Computed values

PBEsol predicts that gold incorporated on the gallium sublattice (Au_Ga) (site 2 of 3) in Ca2ZnGa4Al3 intermetallic (C222, orthorhombic) (1 in 12) has an average DOS within approximately ±0.4 eV of the Fermi level of 0.225 states/eV per atom. HSE06 gives Mg2Hf2Zn3Cd intermetallic (Fmmm, orthorhombic) an average DOS within approximately ±0.4 eV of the Fermi level of 0.293 states/eV per atom. r2SCAN predicts that a neutral platinum self-interstitial (Pt_i) in zirconium platinum arsenide ZrPt5As (P4/mmm, tetragonal) (28-atom cell) has an average DOS within approximately ±0.4 eV of the Fermi level of 0.384 states/eV per atom. HSE06 gives a (11-20) slab of silver copper fluoride AgCuF6 (R-3, rhombohedral) (5.2 Å film) a calculated band gap of 2.04 eV.